{"compound": "La5Al2As", "space_group": "I4/mcm", "method": "DFT (r2SCAN)", "plasma frequency [eV]": 2.03, "rms Fermi velocity [×10⁵ m/s]": 2.26, "resistivity times mean free path [×10⁻¹⁶ Ω m²]": 29.6, "lowest plasma frequency [eV]": 1.64, "highest plasma frequency [eV]": 2.64, "resistivity times mean free path along best axis [×10⁻¹⁶ Ω m²]": 19.0}
{"compound": "In2Ta3Se6", "space_group": "P-6m2", "method": "r²SCAN+rVV10", "plasma frequency [eV]": 1.87, "rms Fermi velocity [×10⁵ m/s]": 3.23, "resistivity times mean free path [×10⁻¹⁶ Ω m²]": 47.7, "lowest plasma frequency [eV]": 1.25, "highest plasma frequency [eV]": 2.11, "resistivity times mean free path along best axis [×10⁻¹⁶ Ω m²]": 37.6}
{"compound": "AuIn₆Ge₂", "space_group": "P-62m", "method": "DFT (r2SCAN)", "plasma frequency [eV]": 5.94, "rms Fermi velocity [×10⁵ m/s]": 9.06, "resistivity times mean free path [×10⁻¹⁶ Ω m²]": 13.6, "lowest plasma frequency [eV]": 5.82, "highest plasma frequency [eV]": 6.18, "resistivity times mean free path along best axis [×10⁻¹⁶ Ω m²]": 12.8}
{"compound": "Nb2BC", "space_group": "Cmcm", "method": "DFT (r2SCAN)", "plasma frequency [eV]": 4.77, "rms Fermi velocity [×10⁵ m/s]": 5.51, "resistivity times mean free path [×10⁻¹⁶ Ω m²]": 13.0, "lowest plasma frequency [eV]": 4.50, "highest plasma frequency [eV]": 4.98, "resistivity times mean free path along best axis [×10⁻¹⁶ Ω m²]": 12.6}
{"compound": "BaZr₂Se₄", "space_group": "Cmcm", "method": "r²SCAN+rVV10", "plasma frequency [eV]": 1.60, "rms Fermi velocity [×10⁵ m/s]": 2.60, "resistivity times mean free path [×10⁻¹⁶ Ω m²]": 56.5, "lowest plasma frequency [eV]": 0.94, "highest plasma frequency [eV]": 2.12, "resistivity times mean free path along best axis [×10⁻¹⁶ Ω m²]": 36.5}
{"compound": "Sc₃Ni₇Ga₂", "space_group": "R-3m", "method": "DFT (r2SCAN)", "plasma frequency [eV]": 3.30, "rms Fermi velocity [×10⁵ m/s]": 2.82, "resistivity times mean free path [×10⁻¹⁶ Ω m²]": 13.7, "lowest plasma frequency [eV]": 2.59, "highest plasma frequency [eV]": 4.40, "resistivity times mean free path along best axis [×10⁻¹⁶ Ω m²]": 8.18}
{"compound": "EuPdPb2", "space_group": "Cmcm", "method": "DFT (r2SCAN)", "plasma frequency [eV]": 3.46, "rms Fermi velocity [×10⁵ m/s]": 5.16, "resistivity times mean free path [×10⁻¹⁶ Ω m²]": 22.5, "lowest plasma frequency [eV]": 3.01, "highest plasma frequency [eV]": 3.75, "resistivity times mean free path along best axis [×10⁻¹⁶ Ω m²]": 20.0}
{"compound": "Tl₃Cr₂UTe₆", "space_group": "C2/m", "method": "r²SCAN+rVV10", "plasma frequency [eV]": 1.10, "rms Fermi velocity [×10⁵ m/s]": 2.35, "resistivity times mean free path [×10⁻¹⁶ Ω m²]": 105, "lowest plasma frequency [eV]": 1.02, "highest plasma frequency [eV]": 1.22, "resistivity times mean free path along best axis [×10⁻¹⁶ Ω m²]": 85.9}
{"compound": "Ti8NiSn2", "space_group": "Cm", "method": "DFT (r2SCAN)", "plasma frequency [eV]": 1.30, "rms Fermi velocity [×10⁵ m/s]": 1.58, "resistivity times mean free path [×10⁻¹⁶ Ω m²]": 49.6, "lowest plasma frequency [eV]": 1.15, "highest plasma frequency [eV]": 1.51, "resistivity times mean free path along best axis [×10⁻¹⁶ Ω m²]": 37.2}
{"compound": "SrPdP", "space_group": "I4₁md", "method": "DFT (r2SCAN)", "plasma frequency [eV]": 3.86, "rms Fermi velocity [×10⁵ m/s]": 5.57, "resistivity times mean free path [×10⁻¹⁶ Ω m²]": 18.6, "lowest plasma frequency [eV]": 3.50, "highest plasma frequency [eV]": 4.03, "resistivity times mean free path along best axis [×10⁻¹⁶ Ω m²]": 16.6}
{"compound": "Zr₃RhIrAuZn₃", "space_group": "P-6", "method": "DFT (r2SCAN)", "plasma frequency [eV]": 2.89, "rms Fermi velocity [×10⁵ m/s]": 3.38, "resistivity times mean free path [×10⁻¹⁶ Ω m²]": 22.5, "lowest plasma frequency [eV]": 2.48, "highest plasma frequency [eV]": 3.57, "resistivity times mean free path along best axis [×10⁻¹⁶ Ω m²]": 15.9}
{"compound": "Hf₂VFe₃", "space_group": "R-3m", "method": "DFT (r2SCAN)", "plasma frequency [eV]": 3.95, "rms Fermi velocity [×10⁵ m/s]": 3.62, "resistivity times mean free path [×10⁻¹⁶ Ω m²]": 11.9, "lowest plasma frequency [eV]": 3.93, "highest plasma frequency [eV]": 4.00, "resistivity times mean free path along best axis [×10⁻¹⁶ Ω m²]": 11.7}
{"compound": "Y2NiGa3", "space_group": "Pmm2", "method": "DFT (r2SCAN)", "plasma frequency [eV]": 4.30, "rms Fermi velocity [×10⁵ m/s]": 5.22, "resistivity times mean free path [×10⁻¹⁶ Ω m²]": 15.1, "lowest plasma frequency [eV]": 2.48, "highest plasma frequency [eV]": 6.16, "resistivity times mean free path along best axis [×10⁻¹⁶ Ω m²]": 7.73}
{"compound": "Fe4Ir2InSi", "space_group": "P-4m2", "method": "DFT (r2SCAN)", "plasma frequency [eV]": 4.12, "rms Fermi velocity [×10⁵ m/s]": 4.03, "resistivity times mean free path [×10⁻¹⁶ Ω m²]": 13.6, "lowest plasma frequency [eV]": 4.10, "highest plasma frequency [eV]": 4.13, "resistivity times mean free path along best axis [×10⁻¹⁶ Ω m²]": 12.7}
{"compound": "Hf2VGe2", "space_group": "P4/mbm", "method": "DFT (r2SCAN)", "plasma frequency [eV]": 1.84, "rms Fermi velocity [×10⁵ m/s]": 2.16, "resistivity times mean free path [×10⁻¹⁶ Ω m²]": 35.9, "lowest plasma frequency [eV]": 1.69, "highest plasma frequency [eV]": 1.91, "resistivity times mean free path along best axis [×10⁻¹⁶ Ω m²]": 34.4}
{"compound": "Zr₅RhCu₄", "space_group": "P4/mmm", "method": "DFT (r2SCAN)", "plasma frequency [eV]": 3.33, "rms Fermi velocity [×10⁵ m/s]": 3.33, "resistivity times mean free path [×10⁻¹⁶ Ω m²]": 16.2, "lowest plasma frequency [eV]": 1.29, "highest plasma frequency [eV]": 3.98, "resistivity times mean free path along best axis [×10⁻¹⁶ Ω m²]": 11.5}